Calculated properties

| compound | case | method | remark | result |
|---|---|---|---|---|
| ML antimonene supported on PtTe | - | r2SCAN+rVV10 with HSE06 band edges | this method failed a lab check: a barrier's change between two contacts, against spectra | φBn 1.094 eV; φBp 0.376 eV |
| P6/mmm ScB2(0001) on P-6m2 InSe(0001) | - | r2SCAN+rVV10 | this method failed a lab check: work of separation | work of separation W_sep 2.04 J/m2 |
| rock-salt NbN (100)/tetragonal MoO2 (001) stack | - | r2SCAN+rVV10 | - | work of separation W_sep 2.24 J/m2; minimum interfacial distance 1.99 Å; work function of the film minus that of the substrate -1.50 eV |
| amorphous Ge0.7Sm0.3O1.85 on GaN | - | r2SCAN with hybrid band edges | a learned potential made the glass; 4f levels left out | band offset VBM(semiconductor) − VBM(insulator) 1.381 eV |
| TiN (001)/TaC (001) (rock salt type) stack | - | r2SCAN+rVV10 | - | work of separation W_sep 1.28 J/m2; work of adhesion (lesser of the work of separation and twice the metal surface energy) 1.28 J/m2; wetting angle θ 106 deg; interface spacing 2.45 Å |
| GaAs (001) contacted by RhAs | - | r2SCAN with HSE06 band edges | this method failed its lab check | φBn 0.78 eV; φBp 0.45 eV |
| BaF2 (111)/WC (10-11) stack | - | r2SCAN+rVV10 | this method missed its lab check | film's static dielectric constant along the surface normal 7.40 |
| NdPt2 (110)/ZrSi2 (001) stack | - | r2SCAN+rVV10 | - | work of separation W_sep 3.07 J/m2; minimum interfacial distance 2.33 Å; work function of the film minus that of the substrate -0.51 eV |
| CuGaS2 (110)/ZnGeP2 (110) heterointerface | - | r2SCAN+rVV10 with dielectric-dependent hybrid r2SCAN band edges | not checked against measurements | band offset VBM(film) − VBM(substrate) -0.28 eV; band offset CBM(film) − CBM(substrate) 0.13 eV |
| Ga0.1875In0.8125P/In0.875Ga0.125As0.375P0.625 on a (001) InP substrate | - | HSE06 with spin–orbit coupling | - | band offset CBM(second layer) − CBM(first layer) -0.249 eV; band offset VBM(first layer) − VBM(second layer) -0.135 eV; theoretical energy gap of the first layer 1.368 eV; theoretical energy gap of the second layer 0.985 eV |
| F as an interstitial at the interface of Sc3Si5(11-20) on Si(001) | 1.12×10¹⁴ per cm² | HSE06 | another sort of site lies lower; an idealized interface; the same calculation in r2SCAN failed its lab check | interstitial energy in the silicon interior with respect to the main interface site 2.34 eV; interstitial site energy at the interface, referenced to the main interface site -0.04 eV; E(X_Si, interface) − E(X, main interface site) -0.15 eV; energy of an interstitial in bulk Sc3Si5 relative to the main interface site 0.77 eV |
| I-42d CdSnP2(110) on P-4m2 AlInP2(100) [zincblende (110)] | - | r2SCAN+rVV10 | not checked against measurements | band offset VBM(film) − VBM(substrate) 0.24 eV; band offset CBM(film) − CBM(substrate) -0.73 eV |